First-principles data

Q: What does MACE-MPA-0 (machine-learned potential) give for Pt2B (Pnnm)?
A: The GH is 50.62 GPa, the VRH Young's modulus is 141.5 GPa, the max. Γ phonon freq. (computed cell) is 558.0 cm^-1, the Hill-averaged Poisson ratio is 0.398, the aggregate compressional wave velocity VP is 4.239 km/s and the speed of sound (shear waves, polycrystal) is 1.748 km/s.

Q: What does PET-MAD-S 1.6 (machine-learned potential) give for ordered Al0.5Ga0.5N (P3m1) (superlattice with a 2 + 2 repeat)?
A: The GH is 117.5 GPa, the VRH Young's modulus is 292.9 GPa, the Hill-averaged Poisson ratio is 0.247, the theoretical Vickers hardness (Hv, empirical model) is 17.74 GPa, the aggregate compressional wave velocity VP is 8.577 km/s and the speed of sound (shear waves, polycrystal) is 4.973 km/s.

Q: What does PET-OMat-S (machine-learned potential) give for Ba4Hg3Ga (Pmm2)?
A: The GH is 6.09 GPa, the VRH Young's modulus is 16.65 GPa, the max. Γ phonon freq. (computed cell) is 99.94 cm^-1, the Hill-averaged Poisson ratio is 0.366, the aggregate compressional wave velocity VP is 2.097 km/s and the speed of sound (shear waves, polycrystal) is 0.965 km/s.

Q: What does EAM (force field) give for Ta2Cu3Ni3 (P-6m2)?
A: The GH is 72.09 GPa, the VRH Young's modulus is 193.3 GPa, the elastic stiffness constant C11 is 321.8 GPa, the elastic stiffness constant C12 is 165.2 GPa, the elastic stiffness constant C13 is 125.4 GPa and the elastic stiffness constant C33 is 341.4 GPa.

Q: What does PET-OMat-S (machine-learned potential) give for ScAgCdP2 (P3m1)?
A: The GH is 40.04 GPa, the VRH Young's modulus is 103.2 GPa, the elastic stiffness constant C11 is 142.1 GPa, the elastic stiffness constant C12 is 59.88 GPa, the elastic stiffness constant C13 is 54.27 GPa and the elastic stiffness constant C33 is 115.0 GPa.

Task: estimate the PET-OMat-S (machine-learned potential) result for SrNiCuGe (P63mc).
Answer: GH 28.96 GPa, VRH Young's modulus 75.03 GPa, elastic stiffness constant C11 150.0 GPa, elastic stiffness constant C12 63.85 GPa, elastic stiffness constant C13 16.00 GPa and elastic stiffness constant C33 91.67 GPa

Task: estimate the PET-OMat-S (machine-learned potential) result for YScN2 (P4/mmm) (superlattice with a 1 + 1 repeat).
Answer: GH 130.3 GPa, VRH Young's modulus 311.3 GPa, Hill-averaged Poisson ratio 0.195, aggregate compressional wave velocity VP 8.228 km/s, speed of sound (shear waves, polycrystal) 5.065 km/s and Debye temperature derived from elastic moduli 703.4 K

Q: What does SevenNet-0 (machine-learned potential) give for Mn2VSi (F-43m)?
A: The GH is 26.90 GPa, the VRH Young's modulus is 77.12 GPa, the elastic stiffness constant C11 is 217.0 GPa, the elastic stiffness constant C12 is 182.3 GPa, the elastic stiffness constant C44 is 36.11 GPa and the Hill-averaged Poisson ratio is 0.434.

Q: What does SevenNet-0 (machine-learned potential) give for ordered Ta1.5Nb1.5Zn (R32) (superlattice with a 1 + 1 repeat)?
A: The GH is 34.28 GPa, the VRH Young's modulus is 96.47 GPa, the max. Γ phonon freq. (computed cell) is 219.4 cm^-1, the Hill-averaged Poisson ratio is 0.407, the aggregate compressional wave velocity VP is 4.366 km/s and the speed of sound (shear waves, polycrystal) is 1.730 km/s.

Task: estimate the PET-OMat-S (machine-learned potential) result for Nb2Ru4TiAl (P4/mmm) (superlattice with a 1 + 1 repeat).
Answer: GH 90.72 GPa, VRH Young's modulus 239.0 GPa, elastic stiffness constant C11 335.3 GPa, elastic stiffness constant C12 148.1 GPa, elastic stiffness constant C13 168.7 GPa and elastic stiffness constant C33 319.9 GPa

Q: What does PET-OMat-S (machine-learned potential) give for Nb2NiPt (Pmm2) (superlattice with a 1 + 1 repeat)?
A: The GH is 66.44 GPa, the VRH Young's modulus is 179.9 GPa, the max. Γ phonon freq. (computed cell) is 219.7 cm^-1, the Hill-averaged Poisson ratio is 0.353, the aggregate compressional wave velocity VP is 5.012 km/s and the speed of sound (shear waves, polycrystal) is 2.385 km/s.

Q: What does PET-OMat-S (machine-learned potential) give for Pd4CoNi (P4/nmm)?
A: The GH is 64.07 GPa, the VRH Young's modulus is 169.8 GPa, the elastic stiffness constant C11 is 258.6 GPa, the elastic stiffness constant C12 is 90.37 GPa, the elastic stiffness constant C13 is 138.2 GPa and the elastic stiffness constant C33 is 205.3 GPa.

Task: estimate the MACE-MPA-0 (machine-learned potential) result for ordered Si0.5Sn0.25Ge0.25 (P-4m2) (superlattice with a 2 + 2 repeat).
Answer: GH 30.02 GPa, VRH Young's modulus 78.70 GPa, Hill-averaged Poisson ratio 0.311, theoretical Vickers hardness (Hv, empirical model) 4.534 GPa, aggregate compressional wave velocity VP 5.104 km/s and speed of sound (shear waves, polycrystal) 2.675 km/s

Task: estimate the SevenNet-l3i5 (machine-learned potential) result for CoIr2PdSi4 (Pm).
Answer: GH 42.83 GPa, VRH Young's modulus 118.5 GPa, max. Γ phonon freq. (computed cell) 413.7 cm^-1, Hill-averaged Poisson ratio 0.383, aggregate compressional wave velocity VP 4.806 km/s and speed of sound (shear waves, polycrystal) 2.090 km/s

In the lab, GaP (F-43m) shows a shear modulus of 56.5 GPa and a Young's modulus of 140 GPa.
Task: estimate the GFN1-xTB (tight binding) result for 2H-GaP.
Answer: GH 39.14 GPa, VRH Young's modulus 98.77 GPa, elastic stiffness constant C11 125.9 GPa, elastic stiffness constant C12 46.27 GPa, elastic stiffness constant C13 32.76 GPa and elastic stiffness constant C33 146.6 GPa

Task: estimate the SevenNet-l3i5 (machine-learned potential) result for Pt4CuAuIn2 (P4/mmm) (superlattice with a 1 + 1 repeat).
Answer: GH 37.10 GPa, VRH Young's modulus 103.7 GPa, Hill-averaged Poisson ratio 0.397, aggregate compressional wave velocity VP 3.697 km/s, speed of sound (shear waves, polycrystal) 1.526 km/s and Debye temperature derived from elastic moduli 201.7 K

Q: What does PET-MAD-S 1.6 (machine-learned potential) give for TaTiNbMo3 (P2/c) (superlattice with a 2 + 2 repeat)?
A: The GH is 65.92 GPa, the VRH Young's modulus is 173.2 GPa, the Hill-averaged Poisson ratio is 0.313, the aggregate compressional wave velocity VP is 4.889 km/s, the speed of sound (shear waves, polycrystal) is 2.549 km/s and the Debye temperature derived from elastic moduli is 332.7 K.

Task: estimate the PET-OMAD-S+D3(BJ) (machine-learned potential) result for SrCaMo2O8 (I-4) (1 + 1 superlattice).
Answer: GH 36.73 GPa, VRH Young's modulus 95.72 GPa, max. Γ phonon freq. (computed cell) 878.8 cm^-1, Hill-averaged Poisson ratio 0.303, aggregate compressional wave velocity VP 5.260 km/s and speed of sound (shear waves, polycrystal) 2.796 km/s

Task: estimate the DFT (PBEsol) result for Sr2LiCuP2 (Pmm2) (superlattice with a 2 + 2 repeat).
Answer: GH 39.11 GPa, VRH Young's modulus 95.53 GPa, Hill-averaged Poisson ratio 0.221, aggregate compressional wave velocity VP 5.178 km/s, speed of sound (shear waves, polycrystal) 3.098 km/s and Debye temperature derived from elastic moduli 370.6 K

Q: What does SevenNet-l3i5 (machine-learned potential) give for TaNb2In (P2/m) (superlattice with a 1 + 1 repeat)?
A: The GH is 32.20 GPa, the VRH Young's modulus is 90.41 GPa, the Hill-averaged Poisson ratio is 0.404, the aggregate compressional wave velocity VP is 4.414 km/s, the speed of sound (shear waves, polycrystal) is 1.772 km/s and the Debye temperature derived from elastic moduli is 222.0 K.

Task: estimate the SevenNet-l3i5 (machine-learned potential) result for AgLaPd2Al2 (P-3m1).
Answer: GH 22.61 GPa, VRH Young's modulus 62.94 GPa, elastic stiffness constant C11 153.1 GPa, elastic stiffness constant C12 98.20 GPa, elastic stiffness constant C13 72.50 GPa and elastic stiffness constant C33 108.1 GPa

Task: estimate the DFT (r2SCAN) result for TiNbAl2 (P4/mmm) (superlattice with a 2 + 2 repeat) (remark: doubtful).
Answer: GH 71.78 GPa, Hill-averaged Poisson ratio 0.276, aggregate compressional wave velocity VP 6.853 km/s, speed of sound (shear waves, polycrystal) 3.812 km/s and Debye temperature derived from elastic moduli 497.8 K

Q: What does PET-OMat-S (machine-learned potential) give for IrRhSi2 (Pmn2_1) (superlattice with a 2 + 2 repeat)?
A: The GH is 93.92 GPa, the VRH Young's modulus is 243.8 GPa, the Hill-averaged Poisson ratio is 0.298, the aggregate compressional wave velocity VP is 5.644 km/s, the speed of sound (shear waves, polycrystal) is 3.028 km/s and the Debye temperature derived from elastic moduli is 415.4 K.

Q: What does DFT (PBEsol) give for AgInSe2 (R-3m)?
A: The GH is 19.06 GPa, the VRH Young's modulus is 52.68 GPa, the elastic stiffness constant C11 is 112.7 GPa, the elastic stiffness constant C12 is 55.65 GPa, the elastic stiffness constant C13 is 58.59 GPa and the elastic stiffness constant C33 is 99.22 GPa.

Q: What does SevenNet-l3i5 (machine-learned potential) give for BaSrRuNbO6 (F-43m) (superlattice with a 1 + 1 repeat)?
A: The GH is 68.68 GPa, the VRH Young's modulus is 181.5 GPa, the max. Γ phonon freq. (computed cell) is 724.8 cm^-1, the Hill-averaged Poisson ratio is 0.321, the aggregate compressional wave velocity VP is 6.429 km/s and the speed of sound (shear waves, polycrystal) is 3.298 km/s.

Q: What does PET-OMat-S (machine-learned potential) give for TaMoIr4Co2 (C2) (superlattice with a 2 + 2 repeat)?
A: The GH is 153.3 GPa, the VRH Young's modulus is 389.8 GPa, the Hill-averaged Poisson ratio is 0.272, the aggregate compressional wave velocity VP is 5.324 km/s, the speed of sound (shear waves, polycrystal) is 2.981 km/s and the Debye temperature derived from elastic moduli is 409.8 K.

Task: estimate the EAM (force field) result for Ti4Ag (I4/mmm).
Answer: GH 31.97 GPa, VRH Young's modulus 86.52 GPa, elastic stiffness constant C11 159.3 GPa, elastic stiffness constant C12 48.63 GPa, elastic stiffness constant C13 86.82 GPa and elastic stiffness constant C33 120.3 GPa

Q: What does PET-OMAD-S (machine-learned potential) give for NbMoB4 (P6/mmm) (superlattice with a 1 + 1 repeat)?
A: The GH is 176.1 GPa, the VRH Young's modulus is 433.2 GPa, the elastic stiffness constant C11 is 530.5 GPa, the elastic stiffness constant C12 is 106.4 GPa, the elastic stiffness constant C13 is 190.0 GPa and the elastic stiffness constant C33 is 377.9 GPa.

Task: estimate the SevenNet-l3i5 (machine-learned potential) result for CaAuZn (Pnma).
Answer: GH 13.26 GPa, VRH Young's modulus 36.80 GPa, max. Γ phonon freq. (computed cell) 170.4 cm^-1, Hill-averaged Poisson ratio 0.388, aggregate compressional wave velocity VP 3.070 km/s and speed of sound (shear waves, polycrystal) 1.316 km/s

Q: What does DFT (r2SCAN) give for AgGaSeS (P-4m2) (superlattice with a 2 + 2 repeat)?
A: The GH is 19.88 GPa, the VRH Young's modulus is 53.98 GPa, the elastic stiffness constant C11 is 102.9 GPa, the elastic stiffness constant C12 is 29.52 GPa, the elastic stiffness constant C13 is 53.50 GPa and the elastic stiffness constant C33 is 92.84 GPa.

Q: What does PET-MAD-S 1.6 (machine-learned potential) give for ordered Ta0.5Nb0.5Pd (Pccm) (superlattice with a 2 + 2 repeat)?
A: The GH is 46.02 GPa, the VRH Young's modulus is 127.6 GPa, the Hill-averaged Poisson ratio is 0.386, the aggregate compressional wave velocity VP is 4.495 km/s, the speed of sound (shear waves, polycrystal) is 1.937 km/s and the Debye temperature derived from elastic moduli is 256.1 K.

Q: What does DFT (LDA) give for Hg2SeS (P-4m2) (1 + 1 superlattice)?
A: The GH is 14.86 GPa, the VRH Young's modulus is 41.27 GPa, the Hill-averaged Poisson ratio is 0.389, the aggregate compressional wave velocity VP is 3.180 km/s, the speed of sound (shear waves, polycrystal) is 1.356 km/s and the Debye temperature derived from elastic moduli is 153.4 K.